Computed values

formula & space group & theory & hole mass (along b) [m_e] & hole mass (along a) [m_e] & hole mass (normal to the ab plane) [m_e] \\
\hline
rubidium samarium yttrium sulfide (Rb$_3$SmY$_2$S$_6$) & #12 & r2SCAN+rVV10 & 0.68 & 0.68 & 4.4 \\